DFT results

With DFT-PBEsol, we obtain for Y2GaTe (P63/mmc) a net magnetic moment μ of 0.00 Bohr magnetons per atom.